First-principles data

| Crystal | Space group | Method | Formation energy per atom [eV atom⁻¹] |
|---|---|---|---|
| orthorhombic Ga$_3$BO$_6$ | #33 | r2SCAN meta-GGA | -2.1 |